r2SCAN run on ScIrRuB2 (I-4m2) finished: bulk modulus B = 184 GPa
PET-OMat-S (machine-learned potential) run on Be2Cd3S4Te (#160) finished: bulk modulus B = 56 GPa
MACE-MPA-0 (machine-learned potential) run on FeSn2TaO8 (#71) (remark: not the ground state) finished: bulk modulus B = 181 GPa
EAM (force field) run on TiFePt2 (#139) finished: bulk modulus B = 221 GPa
EAM (force field) run on Ti3Mo5 (#44) finished: bulk modulus B = 187 GPa
PBEsol run on LaNiO6Br (#149) (remark: not the ground state) finished: bulk modulus B = 137 GPa
r2SCAN run on Y3NiIn5 (#189) finished: bulk modulus B = 74 GPa
PBEsol run on BaPb2Ag3O6 (#12) finished: bulk modulus B = 79 GPa
MACE-MPA-0 (machine-learned potential) run on Fe4CoAs4 (#87) finished: bulk modulus B = 73 GPa
PET-MAD-S 1.6 (machine-learned potential) run on Ba5AuZn4 (#123) finished: bulk modulus B = 28 GPa
MACE-MPA-0 (machine-learned potential) run on NbVPd6 (#187) finished: bulk modulus B = 176 GPa
r2SCAN run on TiCuFeAl (#216) finished: bulk modulus B = 174 GPa
MACE-MPA-0 (machine-learned potential) run on Cu2HgPbSe2Te2 (#5) finished: bulk modulus B = 40 GPa
MACE-MPA-0 (machine-learned potential) run on Cd2Zn3STe4 (#160) finished: bulk modulus B = 41 GPa
r2SCAN run on Nb3C4 (#71) finished: bulk modulus B = 265 GPa
HSE06 run on KRb5Ag2Br4 (#12) finished: bulk modulus B = 10 GPa
EAM (force field) run on ZrTaPt8 (#65) finished: bulk modulus B = 187 GPa
HSE06 run on Ru2Te (#194) finished: bulk modulus B = 199 GPa
SevenNet-l3i5 (machine-learned potential) run on La4BiSe2S (#69) finished: bulk modulus B = 68 GPa
HSE06+D3(BJ) run on Y2OS2 (#129), on the lattice of Bi2OS2 finished: bulk modulus B = 70 GPa
SevenNet-0 (machine-learned potential) run on ordered Rb0.8K0.2H (#166) finished: bulk modulus B = 15 GPa
r2SCAN run on dititanium carbide (#164) finished: bulk modulus B = 144 GPa
GAM run on Sc4SiTe3 (#221) finished: bulk modulus B = 60 GPa
PET-OMAD-S (machine-learned potential) run on RbBrCl2 (R-3m) finished: bulk modulus B = 12 GPa